According to r²SCAN, the (11-20) surface of YAlInN3 in P3m1 (8.1 Å film) has an ionization potential of 4.04 eV.

According to GGA-PBEsol, the (100) surface of Si3C2Ge in C2 (14.9 Å film) has an ionization potential of 5.17 eV.

According to DFT-LDA, the (11-20) face of ordered Mg0.5Zn0.5Se in P3m1 (d_slab = 4.1 Å) has an ionization potential of 6.43 eV.

At the HSEsol level, the (100) face of ordered Hf0.5Ti0.5O2 in C2 (d_slab = 4.9 Å) shows an ionization potential of 9.19 eV.

According to r2SCAN+D3(BJ)-ATM, the (110) face of chalcopyrite cadmium germanium diarsenide (d_slab = 4.2 Å) has an ionization potential of 5.55 eV.

According to r²SCAN, the (11-20) face of ordered In0.25Ga0.75Sb in R3m (d_slab = 11.2 Å) has an ionization potential of 4.73 eV.

At the GGA-PBEsol level, the (110) face of zinc-blende Si0.5Ge0.5 (7.9 Å thick hydrogen-passivated film) shows an ionization potential of 4.56 eV.

According to GGA-PBE, a (001) slab of zinc tin trioxide (around 12 angstroms thick, outermost oxygen swapped out for sulfur) has an ionization potential of 6.18 eV.

According to r²SCAN, the (10-10) face of 2H-gallium(III) phosphide (d_slab = 10.1 Å) has an ionization potential of 5.53 eV. In the lab, GaP (F-43m) shows an ionisation energy of 6 eV (approximate).

According to optB88-vdW, a freestanding sheet of antimony(III) sulfide in R-3m (thickness of 3 layers) has an ionization potential of 6.08 eV.

At the DFT-LDA level, the (100) face of theta-aluminium oxide (d_slab = 17.4 Å) shows an ionization potential of 7.17 eV.

According to HSE06@PBE, the (11-20) surface of Ge3Si in R3m (9.9 Å film, hydrogen-capped) has an ionization potential of 4.72 eV.